When calcium orthostannate (space group No. 56) is calculated with r2SCAN, the energy above the ground-state hull is 74 meV atom⁻¹, the energy of cohesion is 5.34 eV/atom, the ρ is 4.60 g/cm³ and the formation energy per atom including spin-orbit coupling is -2.654 eV/atom.